DFT results

| formula | case | functional | remark | result |
|---|---|---|---|---|
| H interstitial near Si3N4 on both polar faces of GaN | 5.4 Å into the GaN from interface 2, the N face, (000-1), of GaN against Si3N4, bonded to 1 Ga + 1 N at charge +1, bonded to 3 Ga at charge -1 | HISS | one site in one model; the same calculation in HSE06 missed its lab check | transition level above valence band of GaN (+1/-1) 3.23 eV |
| Ga vacancy near the interface of Al2O3 on GaN(0001) | depth 6.1 Å in GaN, interface 1 = Ga-polar (0001) GaN meeting Al2O3, 4 N nearest neighbours | HSE06 | one site in one model; a metastable level; the defect moves or rebonds away from this site; a broken-symmetry spin state; this method missed its lab check | transition level above valence band of GaN (+2/+1) 0.96 eV; transition level below conduction band of GaN (+2/+1) 2.25 eV; transition level above valence band of amorphous Al2O3 (+2/+1) 1.33 eV; transition level below conduction band of amorphous Al2O3 (+2/+1) 4.11 eV |
| near-interface N vacancy in SiO2/GaN(1-100) | 0.6 Å into GaN from interface 2, local environment 3 Ga + 1 Si | HSE06 | one site in one model; the defect moves or rebonds away from this site; includes a wider rearrangement of the stack; not converged with the cell's size; this method missed its lab check | transition level above valence band of GaN (+3/+1) 1.32 eV; transition level below conduction band of GaN (+3/+1) 1.89 eV; transition level above valence band of amorphous SiO2 (+3/+1) 2.59 eV; transition level below conduction band of amorphous SiO2 (+3/+1) 4.89 eV |
| near-interface Ga dangling bond with three N back-bonds at Al2SiO5/GaN(0001) | depth 0.8 Å in the GaN, Ga-polar (0001) face against Al2SiO5, interface 1 | HSE06 | one site in one model; one charge is only metastable; this method failed its lab check on Si and SiC | transition level above valence band of GaN (0/-1) 3.53 eV |
| V_N near the Al0.25Ga0.75N/GaN(0001) interface, with the Al0.25Ga0.75N pseudomorphic | depth 1.6 Å in the GaN, Ga-polar (0001) face against Al0.25Ga0.75N, interface 1 | HSE06 | one site in one model; a metastable level; this method missed its lab check | transition level above valence band of GaN (+3/+2) 0.50 eV; transition level above valence band of GaN (+2/+1) 0.41 eV |
| near-interface O vacancy in HfO2/GaN(0001) | a-HfO2/GaN(0001) Ga-face, interface 1, 2.5 Å into the a-HfO2, site bonded to 3 Hf | r²SCAN | one site in one model; one charge is only metastable; the defect moves or rebonds away from this site; a lower structure may be missing; the same calculation in HSE06 missed its lab check | transition level above valence band of GaN (+2/0) 2.74 eV |
| an N vacancy near the interface of pseudomorphic Al0.5Ga0.5N on GaN(0001) | 6.2 Å into the GaN from interface 2, the N face, (000-1), of GaN against Al0.5Ga0.5N, at a site bonded to 4 Ga | TASK | one site in one model; a metastable level in HSE06; the same calculation in HSE06 missed its lab check | transition level above valence band of GaN (+3/+2) 0.03 eV |